| Compound | Space group | Method | Remark | Bulk modulus B0 [GPa] |
|---|---|---|---|---|
| ordered Zr2Si0.5Sn0.5 | #97 | DFT (PBEsol) | - | 123 |
| As1 Mg1 P1 Si1 | #9 | DFT (PBEsol) | - | 69 |
| MgHgZn3Te5 | R3m | DFT (PBEsol) | - | 45 |
| ordered Sn0.5Si0.5S2 | #82 | PET-OMat-S (machine-learned potential) | - | 16 |
| NbVMo2 | P4/mmm | DFT (PBEsol) | - | 235 |
| K1 La1 O6 Sn2 | #12 | hybrid DFT (HSE06) | - | 93 |
| La3 Sb1 Te2 | #71 | DFT (PBEsol) | - | 60 |
| La2 Pd1 Ru1 | #123 | DFT (PBEsol) | - | 89 |
| Al3 Pd4 | #71 | PET-OMAD-S (machine-learned potential) | - | 152 |
| CoNi5 | Cmmm | EAM (force field) | - | 180 |
| In3 Ni1 Pd1 | #156 | DFT (PBEsol) | - | 110 |
| Al1 Rh2 Ti1 | #123 | PET-MAD-S 1.6 (machine-learned potential) | doubtful: it relaxed to a cell whose proportions differ from the given one's by over 8% | 169 |
| Br5 Cl1 In2 Mg2 | #139 | GAM | - | 26 |
| La4N3 | Pm-3m | DFT (PBEsol) | - | 108 |
| Li3 Nb1 Te4 | #215 | DFT (PBEsol) | - | 8 |
| Ba2SnOS3 | Immm | DFT (PBEsol) | - | 64 |
| Nb3 Pt1 Rh2 | #123 | DFT (PBEsol) | - | 248 |
| Ge1 Ta1 V1 | #129 | MACE-MPA-0 (machine-learned potential) | doubtful: the cell is unstable against strain in DFT | 204 |
| Ge4 S4 Se1 Sn2 Te1 | #8 | PET-OMAD-S (machine-learned potential) | - | 42 |
| ordered Al0.75Ga0.25 | #221 | DFT (PBEsol) | - | 75 |
| Au1 Cs2 H5 | #107 | DFT (PBEsol) | - | 12 |
| Nb1 V1 W2 | #225 | hybrid DFT (HSE06) | - | 258 |
| Mo1 Pd3 Se8 | #148 | DFT (PBEsol) | - | 109 |
| Ca1 Li2 P2 Sr1 | #164 | DFT (PBEsol) | - | 50 |
| Cu1 Ge1 In1 O6 Si1 | #146 | SevenNet-0 (machine-learned potential) | - | 148 |
| Ba2 O6 Ru1 Tl1 | #225 | DFT (PBEsol) | not the ground state | 134 |
| Hf1 O6 Ta1 Y1 | #102 | MACE-MPA-0+D3(BJ) (machine-learned potential) | - | 198 |
| La1 Pd1 Sb1 | #216 | PET-OMAD-S (machine-learned potential) | - | 86 |
| InGa5As6 | P3m1 | DFT (PBEsol) | - | 65 |
| ordered Sn0.5Ge1.5C | #8 | SevenNet-0 (machine-learned potential) | doubtful: it relaxed to a cell whose proportions differ from the given one's by over 8% | 40 |
| InGaAl3N5 | Imm2 | PET-OMAD-S (machine-learned potential) | - | 177 |
| N2 Na1 Nb1 | #166 | DFT (PBEsol) | - | 140 |